Q: What does HSE06 give for an O vacancy with added F near the interface of amorphous HfO2 on amorphous SiO2 (0.3 Å into the amorphous HfO2 from interface 1) (remark: one site in one model; a lower structure may be missing; its depth differs with its charge; not checked against measurements)?
A: The binding energy (positive if bound) relative to interstitial F 4.8 Å into the amorphous SiO2 (Fermi level at the VBM of amorphous HfO2) is 1.28 eV and the binding energy (positive if bound) relative to interstitial F 4.8 Å into the amorphous SiO2 (Fermi level at mid-gap of amorphous HfO2) is 3.50 eV.